Calculated properties

Q: What does r2SCAN+rVV10 give for YbHAt [P4/nmm]?
A: The monolayer EA is 2.60 eV, the monolayer thickness between outermost atomic centers is 5.69 Å, the layer strain upon isolation from the bulk is -0.2 %, the centre-to-centre layer separation in the crystal is 8.94 Å and the shortest interlayer contact is 4.34 Å.

Q: What does r2SCAN give for the α-CuNb₂O₆ (011) surface (O termination above O, Nb, O, NbO, 2 O, O and Nb, from the bulk band edges)?
A: The ionisation energy is 8.2 eV.

Q: What does r2SCAN give for a Vac(V)× center in vanadium sulfide V₃S₄ [C2/m] (2a site (0, 0, 0), V-rich conditions)?
A: The E_f (unrelaxed) is 3.16 eV and the total magnetic moment change ΔM is 2.8 μB.

Q: What does r2SCAN give for a (210) slab of vanadium cobalt germanide VCoGe [Pnma] (Ge termination above V)?
A: The half the trace of the surface stress tensor (tensile positive) is 2.0 N/m.

Task: estimate the r2SCAN result for tin interstitial migration in rutile TiO₂ (+4 charge state).
Answer: migration barrier along [1 0 0] 1.55 eV, Em in the (0 0 1) plane (upper bound) 1.72 eV and upper bound to the energy barrier for migration in three dimensions 1.91 eV

Task: estimate the r2SCAN+U result for the BaCrP₂O₇ (011) surface [P-1] (O termination above O and Ba).
Answer: specific surface energy 0.6 J m-2

Task: estimate the r2SCAN result for the η-Zr₄Pd₂O (100) surface (a half layer of Zr termination above Zr).
Answer: surface energy γ̄ (mean of top and bottom surfaces) 1.97 J m-2 and azimuthally averaged mean surface stress (tensile > 0) 1.2 N/m

Q: What does r2SCAN+rVV10 with HSE06 band edges give for interstitial As in CuPt-ordered In2AsP [R3m] (remark: further charges may be stable)?
A: The number of singly occupied orbitals in the +3 charge state is 0.00, the number of singly occupied orbitals in the +1 charge state is 0.00 and the number of singly occupied orbitals in the 0 charge state is 1.

Q: What does DD-RSH-CAM give for a Mn(Mg) center in potassium magnesium hydride K₂MgH₄ [I4/mmm]?
A: The transition level (0/3+) above Ev is 1.06 eV and the transition level (0/3+) below Ec is 5.05 eV.

Q: What does r2SCAN give for a (110) slab of TiNbFe₄ intermetallic [F-43m] (2 Fe termination above TiNbFe₂)?
A: The work function Φ is 4.0 eV.

Q: What does r2SCAN give for a (10-10) slab of gadolinium copper oxide GdCuO₂ [P6₃/mmc] (CuO₂ termination above 2 Gd, from the bulk band edges)?
A: The ionisation energy is 5.2 eV.

Task: estimate the r2SCAN with HSE06 band edges result for Mg on Al's site in CaAl4S7 [Pmn21] (site 4b at 0.25 0.84 0.73).
Answer: emission FWHM at 300 K for electron capture in charge state 0 0.54 eV